Simulation summary

When KSrBiIBr [P4/nmm, no. 129] is calculated with r2SCAN+rVV10, the formation energy is -1.6 eV per atom.
We ran r²SCAN on Cr4AlB4 [Immm, no. 71] and found that its formation energy is -0.4 eV per atom.
We ran HSE on InSnSbO6 [P312] and found that its formation energy is -1.5 eV per atom.
When VReO6 [Pm, no. 6] is calculated with r²SCAN, the formation energy is -1.9 eV per atom.
When Ca2AgPI2 [P63/mmc] is calculated with r2SCAN+rVV10, the formation energy is -1.3 eV per atom.
When LiCuBeSi [F-43m, no. 216] is calculated with r²SCAN, the formation energy is 0.0 eV per atom.
We ran GGA-PBEsol on SrNiCuGe [R3m, no. 160] and found that its formation energy is -0.4 eV per atom.
We ran r²SCAN on BaSr2Ca [F-43m] and found that its formation energy is 0.0 eV per atom.
We ran r²SCAN on NaAlO2 [I-42d, no. 122] and found that its formation energy is -2.8 eV per atom. Experimentally, NaAlO2 (Pna21) has a formation enthalpy of -1133 kJ/mol (298 K).
When RbSrAu4 [P6/mmm, no. 191] is calculated with r²SCAN, the formation energy is -0.5 eV per atom.
We ran r²SCAN on CaRhIn5 [P4/mmm, no. 123] and found that its formation energy is -0.5 eV per atom.
When T′-La2PdO4 [I4/mmm] is calculated with r²SCAN, the formation energy is -2.8 eV per atom.